Crystal; Symmetry; Functional; Result
CeY2UO8; Pmmm; DFT (r2SCAN); "main component V_zz of the EFG tensor at Ce -9.53 ×10²¹ V/m²; η of the EFG at Ce 0.26; main component V_zz of the EFG tensor at Y 2.16 ×10²¹ V/m²; η of the EFG at Y 0.06; main component V_zz of the EFG tensor at U -9.62 ×10²¹ V/m²; η of the EFG at U 0.21"
monoclinic BiSbTe3; P21/m; r2SCAN+rVV10; "main component V_zz of the EFG tensor at Bi 2.87 ×10²¹ V/m²; η of the EFG at Bi 0.30; Bi quadrupolar coupling constant C_Q (absolute value) 29.3 MHz; maximum bismuth nuclear quadrupole resonance (NQR) frequency 4.84 MHz; main component V_zz of the EFG tensor at Sb -3.29 ×10²¹ V/m²; η of the EFG at Sb 0.73"